Simulation summary

TaCo2In (space group Fm-3m) by DFT-LDA -> net spin moment 0.34 μB per atom
cesium hexachloroantimonate (space group R-3), -2.4% equibiaxial strain in (0001) by r²SCAN+D3(BJ)-ATM -> frequency of the lowest Γ-point optical mode (negative values denote imaginary frequencies) 56.57 cm^-1, orientationally averaged electronic relative permittivity εr,∞ 3.098, n_avg (long-wavelength limit, mean over directions) 1.760, signed birefringence (nε − nω) 0.010
ordered PbGe0.25Sn0.75 (space group P-43m) by HSE06 hybrid DFT (remark: without LO-TO splitting) -> maximum zone-center phonon frequency (no LO-TO splitting) 174 cm^-1
Tl2BiAsTe4 (space group P2/m) by PET-OMat-S (machine-learned potential) -> compression modulus 28 GPa
HfZrCoNi (space group Amm2) by DFT-LDA -> average DOS within approximately ±0.2 eV of the Fermi level 0.809 states/eV per atom, ⟨vF⟩ 3.004 10⁵ m/s
AgAlGeSe2S2 (space group C2) by r²SCAN+D3(BJ) (remark: doubtful: it includes the strain energy of another functional's geometry) -> enthalpy of formation -0.64 eV per atom
La3Zr2N4 (space group P-3m1) by r2SCAN meta-GGA -> volume per atom 17.3 Å³ per atom
LuTeH (space group P-6m2) by r2SCAN meta-GGA -> lattice parameter along the a axis 3.914 Å, unit cell dimension c 4.146 Å, ρ 9.165 g cm⁻³, nearest-neighbor distance averaged over all atoms 2.529 Å, average distance between Te and its 12 nearest neighbours 3.067 Å
arsenic triselenide (space group C2/m), [100] axis strained uniaxially by -1.5% by rVV10 (remark: without LO-TO splitting) -> maximum zone-center phonon frequency (no LO-TO splitting) 226 cm^-1
Y2Co2SiGe (space group Imma) by HSE12s -> volume per atom 17.8 Å³ per atom
MnCoPtAl (space group F-43m) by DFT-LDA -> volume per atom 12.5 Å³ per atom
potassium hydride (space group R3m) by DFT (PBEsol) -> frequency of the lowest Γ-point optical mode (negative values denote imaginary frequencies) 72.13 cm^-1, orientationally averaged electronic relative permittivity εr,∞ 2.856, n_avg (long-wavelength limit, mean over directions) 1.690, signed birefringence (nε − nω) 0.003; vs lab value: KH (Fm-3m): refractive index 1.453 (at 589 nm, 298 K)
SrCdSi (space group P63/mmc) by PET-MAD-S 1.6 (machine-learned potential) -> elastic stiffness c44 33.28 GPa, Poisson's ratio (Voigt–Reuss–Hill average) 0.195, longitudinal acoustic velocity (polycrystalline average) 4.551 km s⁻¹, speed of sound (shear waves, polycrystal) 2.801 km s⁻¹, elastic-constant Debye temperature TD 308.8 K
ordered Mg0.25Cd0.75S (space group R3m), -4.5% biaxial strain in (10-10), no Poisson relaxation by r2SCAN meta-GGA -> calculated VBM–CBM gap 2.02 eV
ilmenite-type zinc metasilicate (space group R-3), 2.5 GPa by r2SCAN meta-GGA -> lattice parameter along the a axis 4.734 Å, unit cell dimension c 13.70 Å, ρ 5.302 g cm⁻³, nearest-neighbor distance averaged over all atoms 1.806 Å, shortest bond length from Si to its first coordination sphere 1.765 Å, longest Si–neighbour distance in the first coordination sphere 1.808 Å; vs lab value: ZnSiO3 (ilmenite, R-3) at ambient pressure: a = 4.746, c = 13.757 Å, density 5.253 g/cm³ (X-ray density, powder X-ray diffraction)
CsK3AuCl3 (space group Pm-3m) by r2SCAN meta-GGA -> frequency of the lowest Γ-point optical mode (negative values denote imaginary frequencies) 23.68 cm^-1, orientationally averaged electronic relative permittivity εr,∞ 2.578, n_avg (long-wavelength limit, mean over directions) 1.606, signed birefringence (nε − nω) 0.000